With LAK ΔSCF on r2SCAN geometries, we obtain for an O atom (neighbours Ga at 1.86 Å (which has 4 O), Zn at 1.92 Å (4 O), In at 2.14 Å (6 O)) in amorphous indium gallium zinc oxide with an atomic ratio of In:Ga:Zn = 2:1:1 (defect-free, quenched sample 6) (remark: not checked against measurements; a learned potential made the glass) an O 1s core-level binding energy shift relative to the O average in the defect-free film of -0.05 eV. Calculations on dichlorobis(cyclopentadienyl)hafnium adsorbed on a full inhibitor layer of butanethiol (bound by BuSH + OH* → C4H9S* + H2O; 3.3 per nm²) on a-HfO2 slab with 6.7 surface OH per nm² (1.19 nm² cell, gas at 10 Pa) with transition-state theory on r2SCAN+rVV10 (remark: not checked against measurements; one patch of a glass that a learned potential made; with estimated vibrations) yield a log10 of the equilibrium fractional coverage of the molecular (non-dissociated) precursor state at 250 °C, ignoring its reactions of -6.7. With TASK, we obtain for a single oxygen vacancy with 2 extra H near the amorphous SiO2/amorphous InGaZnO4 heterointerface (model 2) (0.4 Å into the amorphous SiO2 from interface 1) (remark: one site in one model; the passivant doesn't stay bonded at the defect; includes a wider rearrangement of the stack; an unsure charge correction; its depth differs with its charge; the same calculation in HSE06 missed its lab check) an E_t − E_v (+4/+2), a-InGaZnO4 of 0.66 eV. With ωB97X-D3(BJ), we obtain for the ligand-exchange pathway from WCl5 + SiH2Cl2 to WHCl4 + SiHCl3 in the gas phase a length of the reacting W–Cl bond in the first reactant of 2.30 Å, a first-reactant Mayer bond order for the W–Cl bond that undergoes reaction of 1.10, a Hirshfeld charge of W in the first reactant of 0.51 e, a length of the reacting Si–H bond in the second reactant of 1.47 Å, a Si–H Mayer bond order in the second reactant (reacting bond) of 0.94 and a Hirshfeld charge on Si in the second reactant of 0.35 e. With r2SCAN+rVV10, we obtain for MoOCl4 adsorbed on bare TiN(100) (1.16 nm² cell) (remark: the adsorbed molecule has a nearly broken bond) a d(O_ads–Ti_surf), shortest of 1.75 Å, a d(Cl_ads–Ti_surf), shortest of 2.41 Å, a d(Mo_ads–N_surf), shortest of 2.20 Å, a max. Δd/d_0 of the molecule's Mo-O bonds on adsorption of 22 % and a q_Bader of the adsorbed molecule of -1.71 e. With RPBE, we obtain for the Ru vacancy on Si-terminated CsCl-type RuSi(210) (ideal cut, lowest-energy termination) (remark: not checked against measurements; this ideal face wouldn't be stable in equilibrium) an effective formation energy, measured from the perfectly stoichiometric bulk crystal at 300 °C of -0.20 eV. Calculations on an O atom (bonded to 1 In, 1 Ga and 1 Zn; 2.73 Å from the defect) at an O vacancy holding one H (charge -1; as H on metal; the missing O was bonded to 1 In, 1 Ga and 2 Zn; nearest metals Zn at 1.8 Å, In at 2.0 Å, Ga at 2.2 Å, Zn at 2.3 Å and In at 3.4 Å) in amorphous InGaZnO4 quenched at 270 K/ps with r²SCAN (remark: not checked against measurements; a learned potential made the glass; it may ionize in a larger cell; metals trap two of the electrons, and in HSE06 such forms are almost never as stable as charge +1; includes a lasting rearrangement of the glass; without the cell's charged background, about 0.2 eV higher per unit of positive charge; with the core hole its sign may differ) yield an initial-state O 1s core-level shift (CLS) from the mean O binding energy in the defect-free film of 0.18 eV and a defect-induced initial-state shift in the O 1s binding energy of the same atom of -0.18 eV. With r2SCAN+rVV10, we obtain for butanal adsorbed on dried amorphous SiO2, with strained, exposed Si and 1.4 free OH per nm² (coverage 0.69 per nm², intact) (remark: one small patch, and a learned potential made the glass; the surface is metastable, as it has a lower form; at best metastable, as a reacted form is lower in r2SCAN+rVV10) a total Bader charge summed over the adsorbate atoms, net of nuclear charge of 0.03 e and an adsorption-induced vacuum level shift of -1.18 eV. With scalar-relativistic LDA, we obtain for the Sn + Xe system (two neutral atoms in free space) (lowest electronic state found, head-on collision, by centre-of-mass energy) (remark: not checked against measurements) a r_min at 1000 eV of 0.740 Å and a r_min at 3000 eV of 0.532 Å. Calculations on MoOCl4 adsorbed on a full inhibitor layer of trimethoxy(propyl)silane (bound by Si(nPr)(OMe)3 → SiC5H13O2* + CH2O* + ½ H2; 2.0 per nm²) on bare W(110) (1.48 nm² cell) with rev-vdW-DF2//r2SCAN+rVV10 (remark: not checked against measurements; the adsorbed precursor is ionized, so this holds only at about one per cell) yield an E_ads of the molecule (negative = bound) of -2.47 eV. With r2SCAN on r2SCAN+rVV10 geometries, we obtain for an O atom (in CO2; bonded to C) of reacted CO2 (inserted into a surface Si-Si bond) on Si(100)-(2×1):H with H–Si–Si–H dimers (coverage 0.85 per nm²) (remark: other products may be lower; less sure, as electrons probably drifted into a level that the hole pulls down) an O Bader charge (core-hole state, incl. hole charge) of -0.67 e and a gain in QTAIM electron population of the adsorbate due to the core hole (exaggerates the charge transfer) of 0.46. Calculations on S at the fcc Ir Σ7 (321)[-111] symmetric tilt GB (one solute atom per 0.83 nm²) with PBEsol (remark: the same calculation in r2SCAN missed its lab check) yield an E_seg at the most favorable segregation site, relative to a substitutional site in bulk Ir (negative if bound) of -2.03 eV. With rev-vdW-DF2, we obtain for H_Al in Al3Sc(111) (Al/Sc-terminated, site depth 2.5 Å) (H sits at the side of the vacancy, whose formation is included) (remark: metastable, as the impurity lies lower away from the site) a height of the hydrogen atom over the uppermost atoms of the pristine surface of -2.16 Å, an off-centre displacement of the hydrogen atom of 1.46 Å, a shortest H–Al distance of 1.78 Å, a shortest H–Sc distance of 2.02 Å, a Bader charge on H of -0.79 e and a maximum host-atom displacement of 0.29 Å. With PBEsol, we obtain for the band of the rock of CH3 bonded to C (the 2nd highest in wavenumber of 3 such; 3 modes per cell) at the reacting site after the step O-H* + Hf(NEtMe)4 → O-Hf(NEtMe)3* + HNEtMe on Ge(100)-2×1 saturated with one OH and one H per dimer (OH groups aligned on one side of the row) (1.3 nm² cell) (remark: the product may have lower forms) an intensity-weighted ⟨ν̃_harm⟩ of 872 cm^-1. Calculations on the reaction Al(hfac)* + 2 F* → Al vacancy + AlF2(hfac)(g) at a top Al atom (originally bonded to 3 F and 3 O) on fluorinated α-phase Al2O3(0001) with 10.2 F per square nanometre (in a rebuilt form of the surface, 1.37 nm² cell) with rev-vdW-DF2//r2SCAN+rVV10 (remark: not checked against measurements; the starting site has a lower form; the surface has many rebuilt forms, and lower ones may exist) yield an E_des of the etch product of 4.12 eV. Calculations on paired Ru and Al vacancies in tetragonal Al3Ru2 in #139 with RPBE (remark: the same calculation in r2SCAN missed its lab check on diffusion in compounds; a lower path may exist; uses lower magnetic states in which it wasn't relaxed) yield a migration barrier along c of 2.18 eV and an activation energy for diffusion along c (formation + migration), stoichiometric crystal at 300 °C of 5.39 eV.